Simulation summary

(102) orthorhombic Cr4C3N surface in Pmm2, no spin by DFT (r2SCAN) → surface energy 3.57 J/m2
(010) triclinic ordered K2Te1.5S1.5 surface in P1 by r2SCAN+rVV10 (remark: perhaps lowered by a distortion) → surface energy 0.43 J/m2
(11-20) rhombohedral LaSbTe3 surface in R3m by r2SCAN+rVV10 → surface energy 0.53 J/m2
(100) monoclinic barium zinc iodide BaZnI4 surface in P21/c by DFT (r2SCAN) → surface energy 0.08 J/m2
(11-21) hexagonal calcium beryllium silicide Ca2BeSi3 surface in P6/mmm by DFT (r2SCAN) → surface energy 1.05 J/m2
K3As4OBr2Cl4F7 in P1, (1-21) surface by DFT (r2SCAN) → surface energy 0.09 J/m2
cubic LiCd3 intermetallic in Pm-3m, (221) slab by DFT (r2SCAN) → surface energy 0.60 J/m2
Ge4Se3 in P-31m, (0001) surface by DFT (r2SCAN) → surface energy 0.41 J/m2
trigonal TiNb5 intermetallic in P-3m1, (11-20) slab by r2SCAN+rVV10 → surface energy 2.43 J/m2
Sc2Nb2C3 in P4/mmm, (001) surface by DFT (r2SCAN) → surface energy 1.43 J/m2
(100) cubic Ba4ZnGa12Ge4P6 surface in I-43m by DFT (r2SCAN) → surface energy 0.95 J/m2
(2-21) triclinic ordered CdIn3SnAs0.5P4.5 surface in P1 by r2SCAN+rVV10 → surface energy 0.83 J/m2